r²SCAN+rVV10 predicts that the reaction O-H* + Hf(NMe2)4 → O-Hf(NMe2)3* + HNMe2 (Hf(NMe2)4 = tetrakis(dimethylamido)hafnium) at a full inhibitor layer of 3-hexyne (bound by hexyne + H* → C6H11*; 2.7 per nm²), less one molecule per cell, on a-TiO2 with an OH site density of 4.1 sites/nm² (1.46 nm² cell) (remark: not checked against measurements; one patch of a glass that a learned potential made; the separated products may be too high) has a reaction energy (from the separated reactants to the separated products) of -1.77 eV. DFT (r2SCAN) gives the (Na_i + B_Si) complex in Si (in its lowest form at each charge) a lowest principal value of the elastic dipole (positive if it expands the crystal) (charge 0) of -2.5 eV, a middle principal value of the elastic dipole (positive if it expands the crystal) (charge 0) of -0.4 eV and a highest principal value of the elastic dipole (positive if it expands the crystal) (charge 0) of -0.4 eV. transition-state theory on PBE0-D3(BJ) predicts that the gas-phase reaction Te(NEt2)2 → Te(NHEt)(NEt2) + C2H4 (remark: not checked against measurements) has a log10 of the high-pressure rate constant in s⁻¹ (200 °C) of -14.6, a log10 of the high-pressure rate constant in s⁻¹ (300 °C) of -9.7 and a log10 of the high-pressure rate constant in s⁻¹ (400 °C) of -6.3. ωB97M-V//ωB97X-D3(BJ) gives the fragmentation of gaseous CFBr⁺ to CF⁺ and a neutral Br atom (remark: not checked against measurements) a dissociation energy at 0 K of 1.90 eV.